First-principles data

With HSE06 hybrid DFT, we obtain for a Fe dopant on a Ni site (4-fold site) in Ca$_{2}$RhNi$_{3}$Sb$_{4}$ (calcium rhodium nickel antimonide) in C222 (1 in 9) a D(E) averaged from about 0.4 eV below to about 0.4 eV above E$_{F}$ of 0.388 states/eV per atom, a spin polarization near E$_{F}$ of 3.27 %, a total magnetization of the cell of 3.05 Bohr magnetons and a maximum spin magnetic moment on a single atom of 3.166 Bohr magnetons.